When chalcopyrite GeN$_2$Zn is calculated with r²SCAN, the magnetic moment is 0.00 μB/atom.
When BaPbO2 (C2/c) is calculated with r2SCAN+rVV10, the magnetic moment is 0.00 μB/atom.
We ran r2SCAN+rVV10 on Cl$_2$NbO$_2$Rb (P2$_1$/m, monoclinic) and found that its magnetic moment is 0.00 μB/atom.
We ran r²SCAN on N$_2$TeZn$_4$ (R3, rhombohedral) and found that its magnetic moment is 0.00 μB/atom.
We ran r2SCAN+rVV10 on LaSiH (Cmcm) and found that its magnetic moment is 0.00 μB/atom.
When Co$_2$HKO$_4$ (P-3m1, trigonal) is calculated with r²SCAN, the magnetic moment is 0.00 μB/atom.
When MoO$_4$Tl$_2$ (Fd-3m, cubic) is calculated with r²SCAN, the magnetic moment is 0.00 μB/atom.
We ran GGA-PBEsol on wurtzite OZn and found that its magnetic moment is 0.00 μB/atom. When OZn (P63mc) is measured, the saturation moment per atom is 0.0045 μB (298 K, defect-induced, 480 nm sputtered oxygen-tuned film; thicker films diamagnetic, SQUID magnetometry).
We ran r2SCAN+D4 on BrHg (I4/mmm, tetragonal) and found that its magnetic moment is 0.00 μB/atom.
When Br$_4$I$_2$Zr$_3$ (Cm, monoclinic) is calculated with rev-vdW-DF2, the magnetic moment is 0.00 μB/atom.
We ran r²SCAN on CsOs$_4$P$_4$Ra (P4/mmm, tetragonal) and found that its magnetic moment is 0.00 μB/atom.
We ran r2SCAN+D4 on BiCl$_6$Zr (I4/m, tetragonal) and found that its magnetic moment is 0.00 μB/atom.
When KNO$_3$ (P6$_3$22, hexagonal) is calculated with r²SCAN, the magnetic moment is 0.00 μB/atom.
We ran r²SCAN on C$_5$Hf$_4$Np (I4/mmm, tetragonal) and found that its magnetic moment is 0.00 μB/atom.
We ran r²SCAN on ordered Ba0.5Ca0.5TiO3 (Pmc21, No. 26) and found that its magnetic moment is 0.00 μB/atom.
When InPd$_2$Y$_2$ (P4/mbm, tetragonal) is calculated with r²SCAN, the magnetic moment is 0.00 μB/atom.
We ran r2SCAN+D4 on BrF$_6$NO (R3, rhombohedral) and found that its magnetic moment is 0.00 μB/atom.
When TlBa2BiO6 (Fm-3m) is calculated with GGA-PBEsol, the magnetic moment is 0.00 μB/atom.
We ran r²SCAN on AlLi$_2$Sc (I4/mmm, tetragonal) and found that its magnetic moment is 0.11 μB/atom.
We ran r2SCAN+rVV10 on K2VO2N (Cmce) and found that its magnetic moment is 0.00 μB/atom.
When antifluorite Rb2Te (Fm-3m) is calculated with r²SCAN, the magnetic moment is 0.00 μB/atom.
We ran r²SCAN on monazite NdO$_4$V (remark: 4f moments left out) and found that its magnetic moment is 0.00 μB/atom.
We ran r2SCAN+rVV10 on BLi$_3$N$_2$ (C2/c, monoclinic) and found that its magnetic moment is 0.00 μB/atom.
When B$_2$F$_7$Ga (Cm, monoclinic) is calculated with r2SCAN+rVV10, the magnetic moment is 0.00 μB/atom.
When AlBr$_2$GaI$_2$ (Fmm2, orthorhombic) is calculated with r2SCAN+D4, the magnetic moment is 0.00 μB/atom.
We ran r²SCAN on LaZrF7 (P21) and found that its magnetic moment is 0.00 μB/atom.
When KNaCdO2 (C2/c) is calculated with r²SCAN, the magnetic moment is 0.00 μB/atom.
When Al$_6$B$_{19}$N$_5$O$_{30}$ (R3m, rhombohedral) is calculated with r²SCAN, the magnetic moment is 0.00 μB/atom.
When tetragonal perovskite BaO$_3$Ti is calculated with r²SCAN, the magnetic moment is 0.00 μB/atom.
When La$_2$NaSi$_2$Te$_2$ (R-3m, rhombohedral) is calculated with r²SCAN, the magnetic moment is 0.00 μB/atom.
When PdTe$_2$Ti (Pmn2$_1$, orthorhombic) is calculated with GGA-PBEsol, the magnetic moment is 0.00 μB/atom.
We ran HSE on InS (Pnnm, orthorhombic) and found that its magnetic moment is 0.00 μB/atom.